DFT results

[r2SCAN+D3(BJ)] PbSnNCl [R3m] (remark: doubtful): avg. Fermi velocity vF = 4.972 10⁵ m/s
[GGA-PBE] Co2Ir [I4/mmm], at the lattice parameters of Co2Cu: avg. Fermi velocity vF = 3.374 10⁵ m/s, spin polarization near the Fermi level = -3.16 %, maximum local spin moment = 1.271 Bohr magnetons, orientationally averaged unscreened plasma frequency = 6.878 eV, intraband plasma energy for polarisation parallel to the basal plane = 7.067 eV, Drude plasma frequency for light polarized along c = 6.482 eV
[r²SCAN] tin antimonide [P4/mmm], +1.5% strain along the [110] axis, no transverse cell relaxation (remark: doubtful): avg. Fermi velocity vF = 11.98 10⁵ m/s, strain energy Es = 1.820 meV per atom
[revTPSS] TaWN2 [P4/mmm] (remark: doubtful): avg. Fermi velocity vF = 6.525 10⁵ m/s